formula; symmetry; method; result
V2Bi4O11; Cm, monoclinic; r²SCAN; C46 -10.0 GPa
C34H44; P-1, triclinic; r2SCAN+rVV10; "C11 20.6 GPa; C12 12.9 GPa; C13 3.0 GPa; C22 16.6 GPa; C23 4.1 GPa; C33 32.9 GPa"
CrTlTe2; P-3m1, trigonal; r2SCAN+rVV10; "C11 72.8 GPa; C12 30.3 GPa; C13 29.6 GPa; C33 72.5 GPa; C44 25.7 GPa; C14 -5.8 GPa"
Sn3Ag2Te4; C2/m, monoclinic; r2SCAN+rVV10; C46 17.9 GPa
Sm(HCO2)3; R3m, rhombohedral; r²SCAN; "C11 144 GPa; C12 75.2 GPa; C13 55.2 GPa; C33 136 GPa; C44 35.0 GPa; C14 -9.1 GPa"
In3Mg2La2; Cmcm, orthorhombic; r²SCAN; "C11 98.1 GPa; C12 24.4 GPa; C13 37.2 GPa; C22 111 GPa; C23 24.7 GPa; C33 84.9 GPa"
Ca3Cu3(AsO4)4; P21/c; r²SCAN; "C44 47.5 GPa; C55 36.0 GPa; C66 26.8 GPa; C15 6.6 GPa; C25 2.2 GPa; C35 -4.7 GPa"
HfTa2Se4S2; Pm; r2SCAN+rVV10; C46 0.6 GPa
SrRh5As2; Immm; r²SCAN; "C11 212 GPa; C12 109 GPa; C13 112 GPa; C22 300 GPa; C23 118 GPa; C33 213 GPa"
Ga4Rh2RuSr; R-3m, rhombohedral; r²SCAN; "C11 221 GPa; C12 92.2 GPa; C13 49.4 GPa; C33 133 GPa; C44 51.5 GPa; C14 -21.2 GPa"
Ba8Ge2Si; C2/m, monoclinic; r²SCAN; C46 -1.9 GPa
Nb3Ta2Ti3; Immm, orthorhombic; r²SCAN; "C11 166 GPa; C12 106 GPa; C13 117 GPa; C22 163 GPa; C23 126 GPa; C33 151 GPa"